Computed values

Ag5 Al6 Au1 Sc6 (P3, #143); PET-OMAD-S (machine-learned potential); elastic Debye temperature 309.6 K
ordered W1.5Mo0.5CuAl5 (P4/mmm, #123); SOGGA; density of states within about 0.4 eV of the Fermi level 0.183 states/eV per atom